Calculated properties

We ran r²SCAN on an additional iron atom in the amorphous Al2O3 matrix (charge 0, mean over cells' lowest sites) (remark: this method missed its lab check; a learned potential made the glass) and found that its minimum interatomic distance to Fe is 1.97 Å.

We ran r²SCAN on Fe_In at the In core of the 90° Shockley partial dislocation in indium phosphide (InP) (F-43m, No. 216) (Burgers vector 1/6⟨112⟩, line along ⟨110⟩, glide plane (111), core structure: glide set, with the double-period reconstruction, one defect per 16.7 Å of line) and found that its shortest bond length of Fe at the dislocation core in the +1 charge state is 2.30 Å, its Loewdin partial charge of the iron atom at the dislocation core, for overall defect charge +1 is 0.94 e, its Hirshfeld moment on the Fe atom at the dislocation core (q = +1) is 3.34 Bohr magnetons, its separation between the most favourable binding site and the centre of the dislocation core in charge state +1 is 3.7 Å and its excess Voronoi volume of its most stable site in the clean dislocation core, for charge state +1 is 8.8 %.